Relaxed structures from a DFT study of these cases:
- MoCl5 adsorbed on a full inhibitor layer of aniline (bound by aniline + OH* → C6H6N* + H2O; 4.6 per nm²) on hydroxylated monoclinic HfO2(-111), with 2.3 terminal OH and 2.3 bridging OH per nm²
- the reaction [C6H6N]* + MoCl5 → Cl* + [C6H6N]MoCl4 at a full inhibitor layer of aniline (bound by aniline + OH* → C6H6N* + H2O; 4.6 per nm²) on hydroxylated monoclinic HfO2(-111), with 2.3 terminal OH and 2.3 bridging OH per nm²
- the reaction MoCl5 → MoCl4* + Cl* at a full inhibitor layer of aniline (bound by aniline + OH* → C6H6N* + H2O; 4.6 per nm²) on hydroxylated monoclinic HfO2(-111), with 2.3 terminal OH and 2.3 bridging OH per nm²
- MoCl5 adsorbed on a full inhibitor layer of aniline (bound by aniline + OH* → C6H6N* + H2O; 4.6 per nm²), less one molecule per cell, on hydroxylated monoclinic HfO2(-111), with 2.3 terminal OH and 2.3 bridging OH per nm²
- the reaction [C6H6N]* + MoCl5 → Cl* + [C6H6N]MoCl4 at a full inhibitor layer of aniline (bound by aniline + OH* → C6H6N* + H2O; 4.6 per nm²), less one molecule per cell, on hydroxylated monoclinic HfO2(-111), with 2.3 terminal OH and 2.3 bridging OH per nm²
- the reaction MoCl5 → MoCl4* + Cl* at a full inhibitor layer of aniline (bound by aniline + OH* → C6H6N* + H2O; 4.6 per nm²), less one molecule per cell, on hydroxylated monoclinic HfO2(-111), with 2.3 terminal OH and 2.3 bridging OH per nm²
- the reaction O-H* + MoCl5 → O-MoCl4* + HCl at a full inhibitor layer of aniline (bound by aniline + OH* → C6H6N* + H2O; 4.6 per nm²), less one molecule per cell, on hydroxylated monoclinic HfO2(-111), with 2.3 terminal OH and 2.3 bridging OH per nm²

They can include metastable forms and reference structures, such as a clean host or a free molecule. Learned potentials proposed many of the starting structures, and made any amorphous part.

A slab (C30Cl5H37Hf36MoN5O73, net moment 1 μB), relaxed in r2SCAN+rVV10 with the first 45 atoms held:
187
Lattice="11.8704 0 0 -4.9449 11.0328 0 0 0 30" pbc="T T F"
H 5.751 0.775 6.004
H 0.148 4.439 6
H 6.411 8.122 6.001
O 6.536 0.742 6.556
O 0.933 4.409 6.553
O 7.196 8.091 6.554
H 7.313 2.317 6.789
H 1.708 5.995 6.787
H -3.897 9.674 6.787
O 7.827 3.063 7.194
O 2.221 6.74 7.193
O -3.384 10.418 7.194
O 10.59 0.437 7.717
O 4.985 4.115 7.717
O -0.62 7.793 7.717
O 4.18 0.523 7.891
O -1.425 4.201 7.891
O 4.84 7.878 7.891
O 1.743 1.992 8.309
Hf 9.5 2.307 8.263
O 8.008 5.67 8.308
Hf 3.895 5.984 8.263
O 2.403 9.348 8.307
Hf -1.71 9.662 8.263
Hf 6.26 0.164 8.485
O 8.253 0.694 8.528
Hf 3.756 2.563 8.468
Hf 0.655 3.841 8.484
O 2.648 4.372 8.528
Hf -1.849 6.241 8.467
Hf 6.92 7.519 8.484
O -2.957 8.05 8.527
Hf 4.416 9.918 8.467
Hf 0.508 0.409 8.787
Hf 6.774 4.087 8.787
Hf 1.168 7.764 8.787
O 5.817 2.115 9.188
O 0.213 5.793 9.187
O 6.478 9.47 9.187
O -0.555 2.245 9.378
O 5.71 5.923 9.378
O 0.105 9.6 9.378
O 8.502 3.201 9.729
O 2.897 6.879 9.728
O -2.708 10.556 9.728
O 3.714 2.783 10.427
O -1.901 6.471 10.432
O 4.364 10.145 10.44
O 6.628 0.157 10.802
O 1.01 3.833 10.786
O 7.281 7.521 10.79
O 6.471 3.975 10.942
O 0.859 7.667 10.942
O 0.201 0.292 10.957
Hf 5.501 1.974 11.282
Hf -0.117 5.658 11.285
Hf 6.145 9.344 11.314
Hf 5.998 5.969 11.533
O 4.22 0.409 11.577
Hf -0.271 2.29 11.574
O -1.388 4.087 11.556
O 4.874 7.768 11.565
Hf 0.396 9.652 11.573
O 9.637 1.675 11.722
Hf 8.524 3.496 11.743
O 4.028 5.367 11.702
Hf 2.899 7.187 11.739
O -1.572 9.022 11.713
Hf -2.693 10.825 11.744
Hf 8.382 0.101 12.022
Hf 2.754 3.816 11.972
Hf -2.858 7.469 11.999
O 1.799 1.789 12.296
O 8.039 5.48 12.317
O 2.415 9.164 12.35
O 7.246 1.955 12.535
O 1.618 5.648 12.489
O -3.976 9.294 12.555
O 4.551 2.968 12.824
O -1.097 6.597 12.866
O 5.176 10.268 12.89
O -0.215 2.658 13.591
O 6.05 6.33 13.556
O 0.407 10.009 13.621
O 8.86 3.582 13.906
O 3.21 7.222 13.881
O -2.363 10.854 13.904
O 2.416 3.7 14.055
O -3.193 7.361 14.114
O 3.069 11.01 14.142
Hf 1.534 1.665 14.379
Hf 7.769 5.36 14.455
Hf 2.148 9.034 14.491
O 0.253 0.105 14.793
Hf 7.626 1.974 14.754
Hf 4.523 3.244 14.759
Hf 2.006 5.674 14.777
Hf -1.11 6.904 14.815
O 0.857 7.497 14.801
Hf -3.61 9.313 14.84
O 5.68 1.391 14.925
O 6.531 3.787 14.869
Hf 5.16 10.58 14.906
O 0.062 5.074 14.987
Hf 5 7.149 15.024
O 6.329 8.725 14.954
Hf -1.269 3.499 15.146
Hf -0.615 10.859 15.112
O 9.688 1.594 15.208
O 4.08 5.231 15.268
O 3.32 1.726 15.395
O -1.551 8.894 15.406
O -2.347 5.362 15.542
O 3.925 8.967 15.541
O 0.621 2.587 16.072
N 6.635 6.22 16.243
N 1.131 10.055 16.316
H 1.757 10.868 16.307
H 7.285 7.004 16.421
H 1.163 3.308 16.451
N 2.11 5.978 16.884
N 7.683 1.788 16.972
H -0.59 6.057 17.144
N -3.651 8.467 17.092
H 8.683 1.765 17.171
H 3.067 5.821 17.17
H -2.639 8.465 17.21
Cl 2.203 0.037 17.379
H 5.007 1.713 17.368
H 4.518 4.999 17.419
C 6.598 5.505 17.474
Cl 5.62 10.899 17.456
H 5.597 8.189 17.706
C 1.22 9.612 17.669
Cl -1.425 3.278 17.84
H 8.706 5.685 17.794
H 3.35 9.866 17.751
H -0.873 9.288 17.925
Mo 0.399 1.579 18.023
C 5.411 5.017 18.024
C 1.376 6.145 18.033
C -0.027 6.171 18.063
C 7.035 1.713 18.154
C 7.766 5.387 18.24
C 5.618 1.638 18.259
C 7.666 8.381 18.324
C 2.461 9.65 18.326
C 0.087 9.31 18.421
C 6.276 8.196 18.547
Cl 2.103 3.128 18.552
H -1.797 6.135 19.25
H 8.869 1.694 19.308
C 5.361 4.579 19.338
C -0.717 6.148 19.262
C 2.039 6.182 19.28
H 3.124 6.182 19.281
H -2.308 8.59 19.31
C 7.789 1.648 19.367
H 3.936 1.354 19.526
C 5.014 1.438 19.48
C 7.716 4.938 19.548
C -3.363 8.424 19.47
H 4.417 4.229 19.74
C 2.546 9.493 19.697
C 5.792 7.997 19.821
C 0.178 9.163 19.795
H 4.736 7.805 19.96
C 6.504 4.581 20.124
H 8.631 4.867 20.126
Cl 0.078 0.886 20.236
H 3.508 9.611 20.181
H -0.716 8.994 20.382
C 1.4 9.274 20.446
C -0.045 6.117 20.475
C 1.349 6.144 20.47
C 5.777 1.356 20.646
C 7.168 1.484 20.578
C 8.01 8.266 20.738
C 6.644 8.031 20.924
H 6.462 4.256 21.155
H -0.595 6.074 21.408
H 1.898 6.131 21.405
H 7.767 1.421 21.479
H 1.453 9.182 21.524
H 5.287 1.193 21.598
H -3.195 8.316 21.591
H 6.247 7.88 21.92

A slab (C30Cl4H36Hf36MoN5O73, net moment 1 μB), relaxed in r2SCAN+rVV10 with the first 45 atoms held:
185
Lattice="11.8704 0 0 -4.9449 11.0328 0 0 0 30" pbc="T T F"
H 5.751 0.775 6.004
H 0.148 4.439 6
H 6.411 8.122 6.001
O 6.536 0.742 6.556
O 0.933 4.409 6.553
O 7.196 8.091 6.554
H 7.313 2.317 6.789
H 1.708 5.995 6.787
H -3.897 9.674 6.787
O 7.827 3.063 7.194
O 2.221 6.74 7.193
O -3.384 10.418 7.194
O 10.59 0.437 7.717
O 4.985 4.115 7.717
O -0.62 7.793 7.717
O 4.18 0.523 7.891
O -1.425 4.201 7.891
O 4.84 7.878 7.891
O 1.743 1.992 8.309
Hf 9.5 2.307 8.263
O 8.008 5.67 8.308
Hf 3.895 5.984 8.263
O 2.403 9.348 8.307
Hf -1.71 9.662 8.263
Hf 6.26 0.164 8.485
O 8.253 0.694 8.528
Hf 3.756 2.563 8.468
Hf 0.655 3.841 8.484
O 2.648 4.372 8.528
Hf -1.849 6.241 8.467
Hf 6.92 7.519 8.484
O -2.957 8.05 8.527
Hf 4.416 9.918 8.467
Hf 0.508 0.409 8.787
Hf 6.774 4.087 8.787
Hf 1.168 7.764 8.787
O 5.817 2.115 9.188
O 0.213 5.793 9.187
O 6.478 9.47 9.187
O -0.555 2.245 9.378
O 5.71 5.923 9.378
O 0.105 9.6 9.378
O 8.502 3.201 9.729
O 2.897 6.879 9.728
O -2.708 10.556 9.728
O 3.706 2.777 10.43
O -1.9 6.464 10.431
O 4.363 10.141 10.439
O 6.625 0.155 10.796
O 1.009 3.827 10.789
O 7.275 7.513 10.78
O 0.201 0.3 10.949
O 6.469 3.972 10.94
O 0.861 7.662 10.939
Hf 5.495 1.974 11.282
Hf -0.113 5.658 11.289
Hf 6.15 9.336 11.3
Hf 5.998 5.964 11.534
O 4.222 0.409 11.593
Hf -0.269 2.287 11.578
O -1.383 4.087 11.579
O 4.876 7.768 11.584
Hf 0.396 9.643 11.558
O 9.634 1.674 11.714
Hf 8.524 3.494 11.742
O 4.028 5.361 11.7
Hf 2.901 7.173 11.747
O -1.573 9.031 11.708
Hf -2.701 10.836 11.75
Hf 8.369 0.106 12.01
Hf 2.747 3.81 11.986
Hf -2.857 7.479 11.989
O 1.787 1.79 12.326
O 8.043 5.476 12.311
O 2.426 9.152 12.347
O 7.244 1.954 12.529
O 1.621 5.64 12.495
O -3.983 9.304 12.51
O 4.545 2.967 12.824
O -1.076 6.628 12.858
O 5.19 10.302 12.882
O -0.225 2.627 13.606
O 6.043 6.31 13.556
O 0.417 9.977 13.598
O 8.858 3.559 13.911
O 3.204 7.21 13.908
O -2.403 10.865 13.916
O 2.415 3.685 14.073
O -3.19 7.364 14.084
O 3.062 11.005 14.12
Hf 1.514 1.678 14.44
Hf 7.769 5.356 14.448
Hf 2.154 9.023 14.495
Hf 7.626 1.964 14.76
Hf 4.524 3.223 14.76
Hf 2.006 5.647 14.839
Hf -1.108 6.92 14.808
O 0.249 0.092 14.931
O 5.677 1.381 14.882
O 6.532 3.776 14.872
O 0.877 7.487 14.883
O 6.298 8.719 14.886
Hf -3.625 9.288 14.861
Hf 5.159 10.567 14.855
O 0.049 5.087 14.958
Hf 5.005 7.133 15.03
Hf -1.266 3.522 15.134
Hf -0.607 10.843 15.057
O 9.673 1.555 15.253
O 4.103 5.211 15.26
O 3.319 1.698 15.436
O -1.531 8.923 15.39
O -2.343 5.389 15.509
O 3.929 8.998 15.558
O 0.539 2.603 16.1
N 6.682 6.236 16.223
N 1.114 10.068 16.291
H 1.74 10.88 16.319
H 7.323 7.031 16.392
N 2.17 5.817 16.947
N 7.616 1.767 16.99
N -3.704 8.683 16.954
H 8.614 1.779 17.188
H 3.137 5.662 17.195
H -2.717 8.736 17.18
H 4.658 4.811 17.303
H -0.506 6.054 17.264
H 4.946 1.605 17.401
H 5.493 8.296 17.403
C 6.665 5.529 17.458
C 1.146 9.595 17.636
Cl 10.23 3.425 17.707
Cl 10.589 0.116 17.827
Cl 2.154 0.436 17.765
Mo 0.253 1.833 17.772
H -0.958 9.261 17.786
H 3.27 9.844 17.815
C 5.519 4.903 17.947
H 8.703 6.005 17.899
C 1.465 5.949 18.128
C 6.973 1.691 18.177
C 0.071 6.062 18.183
C 7.499 8.575 18.161
C 5.564 1.562 18.291
C 7.792 5.568 18.288
C 6.124 8.302 18.283
C -0.021 9.272 18.325
C 2.356 9.612 18.346
H 8.8 1.8 19.329
C 5.456 4.454 19.257
H 3.234 5.863 19.346
H -2.598 8.937 19.3
C 7.727 1.677 19.39
C 2.151 5.919 19.361
C -0.599 6.078 19.395
H -1.677 6.169 19.398
C -3.646 8.683 19.365
C 4.973 1.35 19.519
C 5.546 8.054 19.514
H 3.899 1.224 19.57
H 4.538 4.01 19.62
C 7.73 5.109 19.593
H 4.496 7.793 19.552
Cl 0.917 2.741 19.732
C 0.011 9.05 19.692
C 2.377 9.397 19.713
C 6.551 4.583 20.1
H 8.606 5.171 20.227
H -0.903 8.826 20.226
H 3.315 9.481 20.247
C 1.202 9.128 20.398
C 7.121 1.476 20.606
C 1.48 5.925 20.566
C 0.089 5.995 20.597
C 7.636 8.481 20.599
C 5.74 1.291 20.682
C 6.29 8.137 20.686
H 6.495 4.249 21.127
H 7.725 1.448 21.505
H 2.046 5.877 21.49
H -0.446 5.999 21.539
H -3.634 8.574 21.497
H 1.213 8.972 21.47
H 5.261 1.112 21.636
H 5.829 7.938 21.646

A slab (C30Cl5H37Hf36MoN5O73, net moment 1 μB), relaxed in r2SCAN+rVV10 with the first 45 atoms held:
187
Lattice="11.8704 0 0 -4.9449 11.0328 0 0 0 30" pbc="T T F"
H 5.751 0.775 6.004
H 0.148 4.439 6
H 6.411 8.122 6.001
O 6.536 0.742 6.556
O 0.933 4.409 6.553
O 7.196 8.091 6.554
H 7.313 2.317 6.789
H 1.708 5.995 6.787
H -3.897 9.674 6.787
O 7.827 3.063 7.194
O 2.221 6.74 7.193
O -3.384 10.418 7.194
O 10.59 0.437 7.717
O 4.985 4.115 7.717
O -0.62 7.793 7.717
O 4.18 0.523 7.891
O -1.425 4.201 7.891
O 4.84 7.878 7.891
O 1.743 1.992 8.309
Hf 9.5 2.307 8.263
O 8.008 5.67 8.308
Hf 3.895 5.984 8.263
O 2.403 9.348 8.307
Hf -1.71 9.662 8.263
Hf 6.26 0.164 8.485
O 8.253 0.694 8.528
Hf 3.756 2.563 8.468
Hf 0.655 3.841 8.484
O 2.648 4.372 8.528
Hf -1.849 6.241 8.467
Hf 6.92 7.519 8.484
O -2.957 8.05 8.527
Hf 4.416 9.918 8.467
Hf 0.508 0.409 8.787
Hf 6.774 4.087 8.787
Hf 1.168 7.764 8.787
O 5.817 2.115 9.188
O 0.213 5.793 9.187
O 6.478 9.47 9.187
O -0.555 2.245 9.378
O 5.71 5.923 9.378
O 0.105 9.6 9.378
O 8.502 3.201 9.729
O 2.897 6.879 9.728
O -2.708 10.556 9.728
O 3.716 2.789 10.438
O -1.898 6.477 10.426
O 4.362 10.141 10.439
O 6.634 0.168 10.81
O 1.018 3.825 10.78
O 7.273 7.518 10.782
O 0.198 0.307 10.947
O 0.86 7.658 10.939
O 6.472 3.971 10.952
Hf 5.492 1.979 11.292
Hf -0.106 5.656 11.282
Hf 6.144 9.338 11.305
O 4.221 0.413 11.547
O -1.391 4.096 11.532
Hf 6.003 5.967 11.549
Hf 0.398 9.647 11.549
Hf -0.274 2.293 11.568
O 4.873 7.758 11.581
O 9.625 1.682 11.725
Hf 8.527 3.52 11.734
O 4.04 5.338 11.725
O -1.565 9.046 11.726
Hf -2.699 10.865 11.746
Hf 2.903 7.155 11.754
Hf 8.385 0.092 12.025
Hf 2.748 3.792 11.999
Hf -2.853 7.485 11.978
O 1.764 1.81 12.34
O 8.044 5.498 12.319
O 2.423 9.134 12.346
O 1.618 5.616 12.495
O -3.968 9.32 12.494
O 7.247 1.962 12.562
O -1.071 6.64 12.838
O 4.521 2.886 12.885
O 5.168 10.268 12.883
O -0.227 2.712 13.577
O 6.056 6.331 13.57
O 0.447 10.053 13.584
O 8.866 3.615 13.874
O 3.186 7.161 13.901
O -2.361 10.923 13.894
O 2.444 3.695 14.104
O -3.179 7.377 14.087
O 3.029 10.996 14.138
Hf 1.475 1.719 14.479
Hf 7.77 5.382 14.485
Hf 2.157 9.014 14.485
Hf 7.668 2.006 14.668
O 6.494 3.821 14.735
O 0.251 0.119 14.803
Hf 4.514 3.237 14.831
Hf 1.981 5.615 14.846
Hf -1.105 6.924 14.781
Hf -3.562 9.356 14.766
O 0.025 5.091 14.877
O 0.892 7.475 14.927
O 6.337 8.738 14.875
Hf 5.172 10.551 14.89
Hf 5.009 7.167 15.026
O 5.745 1.442 15.135
O 9.695 1.52 15.072
Hf -1.291 3.492 15.116
Hf -0.578 10.86 15.063
O -1.515 8.961 15.324
O 4.113 5.235 15.386
O 3.282 1.67 15.531
O -2.319 5.42 15.534
O 3.913 8.938 15.511
O 0.369 2.598 16.065
N 6.714 6.422 16.271
H 7.393 7.189 16.255
N 1.104 10.017 16.309
H 1.664 10.862 16.407
N -3.812 9.238 16.907
H 0.412 2.245 16.976
Cl 8.355 2.985 16.995
N 1.989 5.361 16.984
H -0.71 5.139 17.146
H 7.097 8.964 17.094
H -0.334 7.889 17.229
H 2.968 5.335 17.254
H -1.673 10.841 17.288
C 1.071 9.466 17.621
Cl 5.269 10.585 17.638
C 6.605 6.154 17.673
H 4.498 6.617 17.78
H 8.697 5.8 17.925
C 0.28 8.373 17.976
C -0.17 4.937 18.061
C 1.236 5.079 18.088
C -3.275 9.642 18.089
C -2.122 10.442 18.191
C 5.388 6.327 18.335
C 7.746 5.896 18.436
H 2.439 10.944 18.369
C 1.809 10.099 18.631
Cl 0.671 1.655 18.948
H 9.103 1.617 18.978
H -1.943 4.423 19.125
C -0.873 4.578 19.196
H 7.196 2.673 19.34
C 1.872 4.891 19.339
C 0.209 7.95 19.296
H 7.108 8.614 19.276
C -3.922 9.299 19.312
H 4.236 0.408 19.44
H 2.951 4.985 19.383
C -1.601 10.827 19.411
H -0.435 7.118 19.55
C 5.309 6.233 19.721
C 7.666 5.804 19.818
Mo 10.966 0.259 19.947
N 9.346 1.301 19.921
C 1.737 9.674 19.947
H 4.366 6.431 20.216
C 0.932 8.593 20.289
C 7.218 2.319 20.364
C -0.225 4.397 20.415
H 8.565 5.63 20.398
C 1.159 4.573 20.474
C 6.447 5.965 20.468
C -3.383 9.677 20.538
C -2.216 10.441 20.596
H 2.311 10.188 20.706
C 8.342 1.609 20.825
H 5.286 3.098 20.833
Cl 5.08 9.409 20.926
C 6.146 2.555 21.207
H -0.78 4.101 21.296
H 0.866 8.26 21.317
H 1.681 4.424 21.412
H -3.869 9.353 21.449
H 6.392 5.914 21.548
H -1.808 10.747 21.55
Cl -0.174 1.098 21.99
C 8.372 1.166 22.158
H 9.225 0.611 22.519
C 6.175 2.103 22.523
C 7.294 1.418 22.99
H 5.333 2.283 23.18
H 7.323 1.064 24.013

A slab (C24ClH31Hf36N4O73), relaxed in r2SCAN+rVV10 with the first 45 atoms held:
169
Lattice="11.8704 0 0 -4.9449 11.0328 0 0 0 30" pbc="T T F"
H 5.751 0.775 6.004
H 0.148 4.439 6
H 6.411 8.122 6.001
O 6.536 0.742 6.556
O 0.933 4.409 6.553
O 7.196 8.091 6.554
H 7.313 2.317 6.789
H 1.708 5.995 6.787
H -3.897 9.674 6.787
O 7.827 3.063 7.194
O 2.221 6.74 7.193
O -3.384 10.418 7.194
O 10.59 0.437 7.717
O 4.985 4.115 7.717
O -0.62 7.793 7.717
O 4.18 0.523 7.891
O -1.425 4.201 7.891
O 4.84 7.878 7.891
O 1.743 1.992 8.309
Hf 9.5 2.307 8.263
O 8.008 5.67 8.308
Hf 3.895 5.984 8.263
O 2.403 9.348 8.307
Hf -1.71 9.662 8.263
Hf 6.26 0.164 8.485
O 8.253 0.694 8.528
Hf 3.756 2.563 8.468
Hf 0.655 3.841 8.484
O 2.648 4.372 8.528
Hf -1.849 6.241 8.467
Hf 6.92 7.519 8.484
O -2.957 8.05 8.527
Hf 4.416 9.918 8.467
Hf 0.508 0.409 8.787
Hf 6.774 4.087 8.787
Hf 1.168 7.764 8.787
O 5.817 2.115 9.188
O 0.213 5.793 9.187
O 6.478 9.47 9.187
O -0.555 2.245 9.378
O 5.71 5.923 9.378
O 0.105 9.6 9.378
O 8.502 3.201 9.729
O 2.897 6.879 9.728
O -2.708 10.556 9.728
O 3.712 2.784 10.432
O -1.901 6.467 10.433
O 4.36 10.135 10.431
O 6.62 0.158 10.796
O 1.012 3.834 10.78
O 7.279 7.502 10.784
O 0.197 0.298 10.944
O 6.473 3.977 10.944
O 0.862 7.661 10.942
Hf 5.493 1.98 11.293
Hf -0.11 5.657 11.288
Hf 6.154 9.33 11.286
Hf 6.002 5.961 11.548
O 4.224 0.41 11.583
Hf -0.269 2.29 11.554
O -1.388 4.091 11.56
O 4.88 7.765 11.587
Hf 0.392 9.643 11.569
O 9.633 1.675 11.715
Hf 8.523 3.498 11.748
O 4.033 5.362 11.705
O -1.572 9.032 11.713
Hf -2.695 10.846 11.746
Hf 2.901 7.174 11.751
Hf 8.357 0.113 11.993
Hf 2.754 3.811 11.981
Hf -2.852 7.472 11.995
O 1.776 1.803 12.307
O 8.047 5.47 12.345
O 2.426 9.154 12.349
O 7.242 1.963 12.53
O 1.624 5.635 12.496
O -3.969 9.302 12.493
O 4.54 2.96 12.848
O 5.168 10.287 12.842
O -1.073 6.636 12.856
O -0.237 2.666 13.575
O 6.05 6.311 13.573
O 0.42 9.968 13.614
O 8.861 3.545 13.928
O 3.191 7.209 13.913
O -2.353 10.904 13.913
O 2.437 3.689 14.068
O -3.194 7.343 14.106
O 3.07 11.026 14.105
Hf 1.512 1.695 14.427
Hf 7.769 5.36 14.488
Hf 2.148 9.033 14.493
O 0.235 0.109 14.726
Hf 7.641 1.97 14.769
Hf 4.516 3.229 14.798
Hf 1.996 5.619 14.841
Hf -1.107 6.897 14.806
Hf -3.58 9.332 14.791
Hf 5.175 10.574 14.787
O 5.666 1.382 14.881
O 6.516 3.802 14.856
O 0.036 5.073 14.872
O 0.897 7.469 14.94
O 6.32 8.747 14.872
Hf 5.006 7.176 15.017
Hf -1.224 3.466 15.124
Hf -0.588 10.836 15.113
O 9.681 1.536 15.317
O 4.106 5.246 15.334
O -1.534 8.904 15.322
O 3.281 1.711 15.523
O 3.943 9.017 15.538
O -2.34 5.35 15.567
O 0.418 2.476 16.015
N 6.663 6.413 16.293
N 1.105 10.028 16.331
H 7.351 7.164 16.404
H 1.661 10.868 16.518
H 0.721 2.489 16.935
N 1.963 5.215 16.945
N -3.83 9.265 16.912
H 2.701 0.348 16.968
Cl 7.484 2.017 17.244
H 2.922 5.018 17.21
H -0.695 5.566 17.328
H 7.157 8.911 17.264
H -0.657 8.272 17.393
C 1.261 9.222 17.501
C 6.504 5.863 17.603
H 4.381 6.223 17.701
C 1.133 4.518 17.788
C -0.269 4.7 17.811
C -2.13 10.724 17.826
H 8.593 5.546 17.886
C 0.284 8.321 17.929
C -3.017 9.644 17.968
H 3.179 10.07 17.956
C 5.249 5.821 18.214
C 7.615 5.464 18.346
C 2.426 9.355 18.267
H 9.692 3.93 18.419
C -1.104 3.799 18.464
H 2.716 3.316 18.624
C 1.641 3.475 18.595
H 4.344 0.919 18.7
C 3.669 0.082 18.853
C 0.471 7.582 19.088
C -0.583 2.723 19.179
C -3.055 9.005 19.22
C 0.801 2.596 19.271
H -0.315 6.915 19.422
H 8.129 8.176 19.369
C 2.614 8.598 19.414
C 5.099 5.331 19.506
C 7.469 4.989 19.642
H 10.629 2.013 19.662
H 1.24 1.781 19.835
C 1.638 7.701 19.831
H 4.112 5.32 19.957
H 3.526 8.719 19.988
C -1.307 10.453 20.072
H 8.346 4.685 20.202
C 6.209 4.901 20.223
C -2.218 9.412 20.247
H 1.776 7.116 20.732
H -0.639 10.742 20.873
H 6.096 4.524 21.231
H -2.262 8.894 21.199
